Simulation summary

Crystal & Symmetry & Theory & Result \\
\hline
BaGaF5 & P21 & DFT (r2SCAN) & band-gap shift per unit pressure 52.1 meV/GPa; theoretical bandgap volume deformation potential α_V -2.49 eV; theoretical hydrostatic deformation potential of the lowest direct gap (dE/d ln V) -2.49 eV; K 47.8 GPa \\
BaCuSiTe3 & Pc & r2SCAN+rVV10 & band-gap shift per unit pressure -91.2 meV/GPa; theoretical bandgap volume deformation potential α_V 2.49 eV; theoretical hydrostatic deformation potential of the lowest direct gap (dE/d ln V) 1.57 eV; K 27.3 GPa \\
RbGdS2 & R-3m & r2SCAN+rVV10 & band-gap shift per unit pressure -44.8 meV/GPa; theoretical bandgap volume deformation potential α_V 2.12 eV; theoretical hydrostatic deformation potential of the lowest direct gap (dE/d ln V) 1.72 eV; volume scaling exponent of the magnetic moment 0.01; K 47.2 GPa \\
AgBiOTe & P4/nmm & DFT (r2SCAN) & band-gap shift per unit pressure 48.6 meV/GPa; theoretical bandgap volume deformation potential α_V -3.49 eV; theoretical hydrostatic deformation potential of the lowest direct gap (dE/d ln V) -3.88 eV; K 71.8 GPa \\
CsNaTe & P4/nmm & r2SCAN+rVV10 & band-gap shift per unit pressure 178 meV/GPa; theoretical bandgap volume deformation potential α_V -3.12 eV; theoretical hydrostatic deformation potential of the lowest direct gap (dE/d ln V) -3.53 eV; K 17.5 GPa \\
BaGa2Se4 & Cccm & r2SCAN+rVV10 & band-gap shift per unit pressure -31.4 meV/GPa; theoretical bandgap volume deformation potential α_V 0.99 eV; theoretical hydrostatic deformation potential of the lowest direct gap (dE/d ln V) 0.75 eV; K 31.6 GPa \\
RbK2BiSe3 & P213 & r2SCAN+rVV10 & band-gap shift per unit pressure 12.8 meV/GPa; theoretical bandgap volume deformation potential α_V -0.21 eV; theoretical hydrostatic deformation potential of the lowest direct gap (dE/d ln V) -0.24 eV; K 16.8 GPa \\
KLiN2H4S2O6 & P21 & DFT (r2SCAN) & band-gap shift per unit pressure 133 meV/GPa; theoretical bandgap volume deformation potential α_V -3.26 eV; theoretical hydrostatic deformation potential of the lowest direct gap (dE/d ln V) -3.33 eV; K 24.5 GPa \\
RbPbI3 & Pnma & r2SCAN+rVV10 & band-gap shift per unit pressure -53.3 meV/GPa; theoretical bandgap volume deformation potential α_V 0.88 eV; theoretical hydrostatic deformation potential of the lowest direct gap (dE/d ln V) 0.48 eV; K 16.5 GPa \\
Sr3CoTa2O9 & P-3m1 & r2SCAN+U & band-gap shift per unit pressure -31.7 meV/GPa; theoretical bandgap volume deformation potential α_V 5.09 eV; theoretical hydrostatic deformation potential of the lowest direct gap (dE/d ln V) 4.70 eV; volume scaling exponent of the magnetic moment -0.04; K 161 GPa \\
C5H8O5Zn & P21/c & r2SCAN+rVV10 & band-gap shift per unit pressure -31.2 meV/GPa; theoretical bandgap volume deformation potential α_V 0.72 eV; K 23.2 GPa \\
CaIr2P2 & P3221 & DFT (r2SCAN) & band-gap shift per unit pressure 14.8 meV/GPa; theoretical bandgap volume deformation potential α_V -2.20 eV; theoretical hydrostatic deformation potential of the lowest direct gap (dE/d ln V) -2.20 eV; K 148 GPa \\